Q: What does r²SCAN+rVV10 give for VIr<sub>3</sub>(110) (Pm-3m)/MgSe<sub>2</sub>(110) (Pa-3)?
A: The closest atomic contact across the interface is 2.40 Å and the interfacial dipole is -0.492 eV.

Q: What does r²SCAN+rVV10 with HSE06 band edges give for CaSb<sub>2</sub>O<sub>6</sub>(10-12) (P-31m) grown on BaSb<sub>2</sub>O<sub>6</sub>(10-12) (P-31m)?
A: The valence band discontinuity ΔE<sub>v</sub> (positive if higher in the film) is 0.149 eV and the conduction band discontinuity ΔE<sub>c</sub> (positive if higher in the film) is 0.0877 eV.

Task: estimate the r²SCAN+rVV10 with HSE06 band edges result for LiI(100) (Fm-3m) grown on NbBO<sub>4</sub>(110) (I4<sub>1</sub>/amd).
Answer: valence band discontinuity ΔE<sub>v</sub> (positive if higher in the film) 2.83 eV and conduction band discontinuity ΔE<sub>c</sub> (positive if higher in the film) 3.49 eV

Task: estimate the r²SCAN+rVV10 result for Al-ended Ti<sub>3</sub>AlC<sub>2</sub>(0001) with an Al<sub>3</sub>Sc(111) overlayer.
Answer: work of separation 2.35 J m⁻², min(W<sub>sep</sub>, 2γ_metal) 2.35 J m⁻², contact angle (CA) 55.7 deg and interfacial distance 2.39 Å

Q: What does r²SCAN+rVV10 give for 1L HfS<sub>2</sub> contacted by CoSi<sub>2</sub>(110)?
A: The unrelaxed work of separation W<sub>sep</sub> is 0.537 J m⁻², the interlayer distance is 2.79 Å, the contact work function is 5.05 eV and the change in E<sub>vac</sub> after adding the 2D layer is 0.116 eV.

Task: estimate the r²SCAN+rVV10 with HSE06 band edges result for Ca<sub>4</sub>Al<sub>6</sub>O<sub>13</sub>(100) (I-43m) grown on CuAlTe<sub>2</sub>(001) (I-42d).
Answer: valence band discontinuity ΔE<sub>v</sub> (positive if higher in the film) -0.732 eV and conduction band discontinuity ΔE<sub>c</sub> (positive if higher in the film) 2.75 eV

Q: What does r²SCAN+rVV10 give for PrOI(001) (P4/nmm)/BaTiO<sub>3</sub>(100) (P4mm)?
A: The work of separation is 0.411 J m⁻², the closest atomic contact across the interface is 3.15 Å and the interfacial dipole is -0.952 eV.

Task: estimate the r²SCAN+rVV10 with HSE06 band edges result for LaCuOS(102) (P4/nmm) grown on MoO<sub>3</sub>(100) (Pnma).
Answer: valence band discontinuity ΔE<sub>v</sub> (positive if higher in the film) 2.60 eV and conduction band discontinuity ΔE<sub>c</sub> (positive if higher in the film) 2.25 eV

Q: What does r2SCAN meta-GGA give for Sc9Al3O2 in P-3m1?
A: The crystal density is 3.36 g/cm3, the formation energy ΔE<sub>cp</sub> relative to the most competing phases is 18 meV/atom, the cohesive energy per atom is 4.95 eV atom⁻¹ and the DOS(E<sub>F</sub>) is 0.62 per eV per atom.

Task: estimate the r²SCAN+rVV10 with HSE06 band edges result for the TiGe<sub>2</sub>(001) (Fddd)/Bi<sub>2</sub>Se<sub>3</sub>(0001) (R-3m) contact (remark: this method failed a lab check: a barrier's change between two metals on one substrate).
Answer: barrier height Φ<sub>Bp</sub> 1.24 eV

Task: estimate the r²SCAN+rVV10 with HSE06 band edges result for the MoO<sub>2</sub>(101) (P4<sub>2</sub>/mnm)/Sr<sub>3</sub>V<sub>2</sub>O<sub>8</sub>(0001) (R-3m) contact (remark: this method failed a lab check: a barrier's change between two metals on one substrate).
Answer: barrier height Φ<sub>Bn</sub> 0.393 eV and barrier height Φ<sub>Bp</sub> 4.84 eV

Q: What does r²SCAN+rVV10 give for Fm-3m Ag(100) on Ia-3 Gd2O3(110) (remark: this method failed a lab check: work of separation)?
A: The work of separation is 0.887 J m⁻².